Simulation summary

We ran PBEsol on Ga₅PAs₄ (I4̄m2, No. 119) (remark: without LO-TO splitting) and found that its highest phonon wavenumber at q = 0 (without LO–TO splitting) is 349 cm⁻¹.
We ran r²SCAN on Al₃NPAs (P3m1, No. 156) (-0.5% biaxial strain in the (11-20) plane) (remark: without LO-TO splitting) and found that its highest phonon wavenumber at q = 0 (without LO–TO splitting) is 700 cm⁻¹.
When Hf₂ScN (P6₃/mmc, No. 194) (+1.2% uniaxial strain along [11-20]) is calculated with PET-OMAD-S (machine-learned potential) (remark: without LO-TO splitting), the highest phonon wavenumber at q = 0 (without LO–TO splitting) is 505 cm⁻¹.
When SnH₃Cl (Cmc2₁, No. 36) (at 4 GPa) is calculated with rVV10 (remark: without LO-TO splitting), the highest phonon wavenumber at q = 0 (without LO–TO splitting) is 1993 cm⁻¹.
We ran HSE06 on LuNbAl₄ (F4̄3m, No. 216) (remark: without LO-TO splitting) and found that its highest phonon wavenumber at q = 0 (without LO–TO splitting) is 490 cm⁻¹.
When PbSi₆C (P3m1, No. 156) is calculated with GFN1-xTB (tight binding) (remark: without LO-TO splitting), the highest phonon wavenumber at q = 0 (without LO–TO splitting) is 529 cm⁻¹.
When SrAuSb (P6₃/mmc, No. 194) is calculated with PBEsol (remark: without LO-TO splitting), the highest phonon wavenumber at q = 0 (without LO–TO splitting) is 156 cm⁻¹.
When La2NCl (R-3m) is calculated with HSE06 (remark: without LO-TO splitting), the highest phonon wavenumber at q = 0 (without LO–TO splitting) is 367 cm⁻¹.
We ran MACE-MPA-0 (machine-learned potential) on LaOsSi₃ (I4mm, No. 107) (remark: without LO-TO splitting) and found that its highest phonon wavenumber at q = 0 (without LO–TO splitting) is 359 cm⁻¹.
When Ca8SnGeP2 (I4/mmm) (at 2 GPa) is calculated with PBEsol (remark: without LO-TO splitting), the highest phonon wavenumber at q = 0 (without LO–TO splitting) is 236 cm⁻¹.
We ran r²SCAN on Sn₂GeC₅ (Pm, No. 6) (remark: without LO-TO splitting) and found that its highest phonon wavenumber at q = 0 (without LO–TO splitting) is 1745 cm⁻¹.
We ran PBEsol on Be₂CdZn₂S₅ (R3m, No. 160) (+1% biaxial strain in the (11-20) plane) (remark: without LO-TO splitting) and found that its highest phonon wavenumber at q = 0 (without LO–TO splitting) is 614 cm⁻¹.
When Cs₂Zn₂AsSb (P6̄m2, No. 187) is calculated with PBEsol (remark: without LO-TO splitting), the highest phonon wavenumber at q = 0 (without LO–TO splitting) is 218 cm⁻¹.
We ran PBEsol on Mg5Se2Te3 (I-4m2) (-1.6% uniaxial strain along [001]) (remark: without LO-TO splitting) and found that its highest phonon wavenumber at q = 0 (without LO–TO splitting) is 293 cm⁻¹.
When BaHfN2 (P4/nmm) is calculated with r²SCAN (remark: without LO-TO splitting), the highest phonon wavenumber at q = 0 (without LO–TO splitting) is 717 cm⁻¹.
We ran HSE06 on Cr3Si-type Mo₃Si (remark: without LO-TO splitting) and found that its highest phonon wavenumber at q = 0 (without LO–TO splitting) is 347 cm⁻¹.
We ran PET-OMat-S (machine-learned potential) on Cd₂Hg₂ZnS₅ (I4̄m2, No. 119) (remark: without LO-TO splitting) and found that its highest phonon wavenumber at q = 0 (without LO–TO splitting) is 276 cm⁻¹.
We ran PET-MAD-S 1.6 (machine-learned potential) on Ga₆P₂AsSb₃ (P3m1, No. 156) (+2.4% uniaxial strain along [0001]) (remark: without LO-TO splitting) and found that its highest phonon wavenumber at q = 0 (without LO–TO splitting) is 343 cm⁻¹.
We ran LDA on RbLaS₂ (R3̄m, No. 166) (remark: without LO-TO splitting) and found that its highest phonon wavenumber at q = 0 (without LO–TO splitting) is 246 cm⁻¹.
We ran PBEsol on MnAlPb (I4mm, No. 107) (remark: without LO-TO splitting) and found that its highest phonon wavenumber at q = 0 (without LO–TO splitting) is 259 cm⁻¹.
We ran HSE06 on Pb₄CGe₃ (P4̄m2, No. 115) (+3% biaxial strain in the (001) plane) (remark: without LO-TO splitting) and found that its highest phonon wavenumber at q = 0 (without LO–TO splitting) is 379 cm⁻¹.
When SrScCuTe₃ (Cmcm, No. 63) is calculated with PET-OMAD-S (machine-learned potential) (remark: without LO-TO splitting), the highest phonon wavenumber at q = 0 (without LO–TO splitting) is 221 cm⁻¹.
We ran HSE06 on NaZnCl3 (R-3) (remark: without LO-TO splitting) and found that its highest phonon wavenumber at q = 0 (without LO–TO splitting) is 254 cm⁻¹.
When CaMnRhP₂ (I4̄m2, No. 119) (-1% uniaxial strain along [100]) is calculated with PBEsol (remark: without LO-TO splitting), the highest phonon wavenumber at q = 0 (without LO–TO splitting) is 402 cm⁻¹.
We ran r²SCAN on Be₂Cd₂STe₃ (Pmm2, No. 25) (remark: without LO-TO splitting) and found that its highest phonon wavenumber at q = 0 (without LO–TO splitting) is 490 cm⁻¹.
When AlPO4 (P21) (+2.4% biaxial strain in the (001) plane) is calculated with r²SCAN (remark: without LO-TO splitting), the highest phonon wavenumber at q = 0 (without LO–TO splitting) is 1266 cm⁻¹.
When Ba₂H₃I (P3̄m1, No. 164) is calculated with LDA (remark: without LO-TO splitting), the highest phonon wavenumber at q = 0 (without LO–TO splitting) is 900 cm⁻¹.
When InSeF (C2/m, No. 12) is calculated with HSE06+D3(BJ) (remark: without LO-TO splitting), the highest phonon wavenumber at q = 0 (without LO–TO splitting) is 390 cm⁻¹.
We ran MACE-MPA-0 (machine-learned potential) on D022 TaAl₃ (I4/mmm, No. 139) (-1% biaxial strain in the (001) plane) (remark: without LO-TO splitting) and found that its highest phonon wavenumber at q = 0 (without LO–TO splitting) is 386 cm⁻¹.
We ran PBEsol on MoAl₂ (Cmmm, No. 65) (remark: without LO-TO splitting) and found that its highest phonon wavenumber at q = 0 (without LO–TO splitting) is 412 cm⁻¹.
We ran PET-OMat-S (machine-learned potential) on Ba₂Pt₂Zn (Immm, No. 71) (remark: without LO-TO splitting) and found that its highest phonon wavenumber at q = 0 (without LO–TO splitting) is 153 cm⁻¹.
When IrAg5 (Cmmm) is calculated with PET-OMat-S (machine-learned potential) (remark: without LO-TO splitting), the highest phonon wavenumber at q = 0 (without LO–TO splitting) is 171 cm⁻¹.